Computed values

* TlPO3 (space group P212121), (001) surface: r²SCAN VBM depth below vacuum 6.23 eV
* Li3AlAs2 (space group #122): r²SCAN computed energy gap 1.67 eV
* Y2Ti3O9 (space group #62): r²SCAN magnetization M 0.00 μ_B/atom
* HfZr2O3 (space group #189): r²SCAN E_f -2.88 eV atom⁻¹
* NdAsSe (space group #62): HSE06 (remark: 4f levels left out) computed minimum direct band gap 0.96 eV, computed band gap including spin-orbit coupling 0.51 eV
* MnIrP8 (space group #15): GGA-PBEsol atomic volume 15.1 A^3/atom
* SiP4 (space group R-3m): r²SCAN rms Fermi velocity 12.02 10⁵ m/s, plasma frequency ω_p along a 8.74 eV, ω_p,b 8.74 eV, plasma energy along the c direction 9.07 eV
* ordered Sn0.5Ge0.5Se (space group #160): r²SCAN+rVV10 E_f -0.32 eV atom⁻¹